Simulation summary

the reaction MoOI3* → MoI3* + O* on Mo(110) was studied in r2SCAN+rVV10//rev-vdW-DF2 (remark: the same calculation in rev-vdW-DF2 missed its lab check; further bonds break past the saddle), where its activation barrier relative to the adsorbed reactant equals 0.06 eV.
Within RPBE//rev-vdW-DF2, decomposition of adsorbed CCHCH(O)CCC to adsorbed CCCCHO and adsorbed CHC on the Ru(101̄1) surface is found to have an activation barrier relative to the adsorbed reactant of 0.71 eV.